Calculated properties

* hexagonal Y5Si3 (P6_3/mcm), Tl in dilute solid solution: r2SCAN solution energy of Tl on the Si site -1.04 eV, enthalpy of solution of Tl substituting for Si at the solubility limit 0.31 eV, misfit volume of substitutional thallium on the silicon sublattice 11.9 Å^3, Tl_Si–vacancy binding energy 0.06 eV